r2SCAN+rVV10 gives the (010) face of LaCrS₃ [Pnma] (slab thickness = 3.8 Å) (remark: doubtful: it includes the strain energy of another functional's geometry) a surface energy of 0.80 J/m². mBEEF gives MnNiSe3 [R-3] (remark: not the ground state) a calculated band gap of 0.00 eV. HSE06 hybrid DFT gives ordered Mg₀.₂₅Cd₀.₂₅Hg₀.₅Te [R3m] a calculated smallest direct gap of 0.699 eV. MN12-SX predicts that CoAl₆Si₂ [P6̄2m] has a density of states within about 0.4 eV of the Fermi level of 0.188 states/eV per atom. HSE06+D3 gives a neutral V_{S} center (site 3 of 5) in ordered GaSe₀.₃₇₅S₀.₆₂₅ [P3m1] (48-site supercell) a mean outward shift of the defect site's first shell of neighbours of -0.258 Å and a largest shift of a host atom of 0.259 Å. DFT (PBEsol) predicts that the (110) face of Ag₇Al₃ [Pmm2] (slab thickness = 7.1 Å) has a work function of 4.57 eV. BLYP predicts that a neutral V_{Al} center (site 1 of 6) in Al₆P₃As₂Sb [Cm] (36-site supercell) (remark: doubtful: the moment doesn't fit the electron count, so bands are partly filled on this k-mesh) has a net spin moment of the cell of 0.891 μB and a largest spin moment on one atom of 0.074 μB. MACE-MPA-0 (machine-learned potential) predicts that Ge substituting for Al in Rh3Al [I4/mmm] (1 in 8) has a substitution energy of 0.89 eV. r2SCAN meta-GGA gives Mo₄Al₃SiGe₄ [Imm2] a density of 7.331 g/cm³, a mean distance to the nearest neighbour of 2.648 Å, a lattice constant a of 4.619 Å, a lattice constant b of 9.238 Å, a lattice constant c of 8.317 Å and a mean distance from Al to its 10 nearest neighbours of 2.721 Å. vdW-DF2 gives HfNi₂Si₂ [P4/nmm] a density of states within about 0.2 eV of the Fermi level of 0.428 states/eV per atom. MACE-MPA-0 (machine-learned potential) gives NaAg₃ZrSe₂S₂ [Cmm2] a volume of 27.2 Å³ per atom. r2SCAN meta-GGA predicts that an Ag_{V} center in spinel Mg₂VO₄ (1 in every 4 substituted) has a density of states within about 0.4 eV of the Fermi level of 0.172 states/eV per atom and a largest spin moment on one atom of 0.799 μB. rVV10 gives Br substituting for I (site 3 of 3) in LuSbI6 [C2] (1 in 24) a substitution energy of -0.35 eV. HSE06 hybrid DFT gives the (100) face of BiVO₄ [C2] (slab thickness = 12.6 Å) a calculated band gap of 4.36 eV. DFT-LDA gives TiPt₃S₃Se₅ [Cm] a calculated gap between filled and empty levels of 0.000 eV. SevenNet-l3i5 (machine-learned potential) gives Ti₅MoZn₄ [P4/mmm] a volume of 15.7 Å³ per atom.